strontium zirconium oxide Sr6ZrO8 (Fm-3m, #225) / an estimate of Ce³⁺'s light (r2SCAN+U ΔSCF and a learned potential's force constants, scaled to measurement) / estimated Ce³⁺ 5d–4f photoluminescence (PL) energy: 2.37 eV